Computed values

MgZn4S5 (Imm2, No. 44), (100) surface plane, 7.6 Å thick film
functional: DFT-LDA
remark: doubtful: it includes the strain energy of another functional's geometry
E_surf: 0.71 J m-2

Ti2CN (P4/mmm, No. 123), (110) surface plane, 6.4 Å thick film
functional: SevenNet-0 (machine-learned potential)
E_surf: 1.63 J m-2

manganese selenide (P63/mmc, No. 194), (10-10) surface plane, 6.5 Å thick film
functional: DFT (PBEsol)
remark: not the ground state
E_surf: 0.58 J m-2

cubic Na3SbSe4 (I-43m), (001) surface, 14.8 Å film
functional: DFT (PBEsol)
E_surf: 0.24 J m-2

3C-aluminum nitride, (110) surface plane, 4.7 Å thick film
functional: SevenNet-l3i5 (machine-learned potential)
E_surf: 2.31 J m-2

In2AlAs2Sb (P3m1, No. 156), (11-20) surface plane, 4.3 Å thick film
functional: DFT (PBEsol)
E_surf: 0.47 J m-2

TaMoN (P4/nmm, No. 129), (100) surface plane, 4.6 Å thick film
functional: MACE-MPA-0 (machine-learned potential)
E_surf: 2.71 J m-2

IrCoGeSi (P21, No. 4), (001) surface plane, 9.4 Å thick film
functional: DFT (PBEsol)
E_surf: 1.66 J m-2

PdAuSn8 (C222, No. 21), (010) surface plane, 5.8 Å thick film
functional: PET-OMat-S (machine-learned potential)
E_surf: 0.28 J m-2

ScZnAlO4 (R3m, No. 160), (11-20) surface plane, 8.1 Å thick film
functional: DFT (PBEsol)
E_surf: 0.53 J m-2

tetragonal rutile vanadium dioxide, (001) surface plane, 5.7 Å thick film
functional: RPBE
E_surf: 0.77 J m-2

ThGeO4 (I41/a), (001) surface, 11.5 Å film
functional: r²SCAN+D3(BJ)-ATM
E_surf: 1.21 J m-2

FeTeSe (Pmn21), (100) surface, 7.5 Å film
functional: MS2
remark: doubtful: it includes the strain energy of another functional's geometry
E_surf: 1.18 J m-2

zinc silicon nitride (R3m, No. 160), (11-20) surface plane, 9.3 Å thick film
functional: PW91
remark: doubtful: it includes the strain energy of another functional's geometry
E_surf: 1.16 J m-2

Sc3InN4 (C2/m, No. 12), (010) surface plane, 8.1 Å thick film
functional: DFT (PBE)
E_surf: 2.35 J m-2

SnSi (I-4m2, No. 119), (100) surface plane, 13.4 Å thick film
functional: SevenNet-0 (machine-learned potential)
E_surf: 0.26 J m-2